reaction Ru(Me-amd)(CO)* → Ru(Me-amd)* + CO* on Al/Ru-terminated RuAl(110), Me-amd: N,N'-dimethylacetamidinate by harmonic transition-state theory on rev-vdW-DF2 (remark: this method missed its lab check on barriers) => log10 of the forward rate constant in s⁻¹ at 200 °C 7.4, log10 of the forward rate constant in s⁻¹ at 300 °C 8.5, log10 of the forward rate constant in s⁻¹ at 400 °C 9.2, log10 of the reverse reaction rate per site in s⁻¹ at unit coverages and 300 °C 4.8
bond scission of adsorbed CHC(O)O that gives CC(O)O* and H* on rhodium (100) by harmonic transition-state theory on rev-vdW-DF2 (remark: this method missed its lab check on barriers) => log10 of the forward rate constant in s⁻¹ at 200 °C 6.9, log10 of the forward rate constant in s⁻¹ at 300 °C 8.1, log10 of the forward rate constant in s⁻¹ at 400 °C 8.9, log10 of the reverse reaction rate per site in s⁻¹ at unit coverages and 300 °C 6.8